Simulation summary

r²SCAN predicts that Ba2IrPtZn6 [Fm-3m, no. 225] has a ρ of 7.54 g/cm^3.

r²SCAN predicts that Ba2RhIr3Sb4 [P-4m2, no. 115] has a ρ of 10.3 g/cm^3.